[rev-vdW-DF2] CH₃OH adsorbed on Ru(0001) precovered with 1.3 cod per nm², 1.59 nm² cell, cod: 1,5-cyclooctadiene: smallest bond length between O of the adsorbate and Ru of the surface = 2.30 Å, adsorbate C–H bond length = 1.10 Å, adsorbate C–O bond length = 1.45 Å, adsorbate O–H bond length = 0.99 Å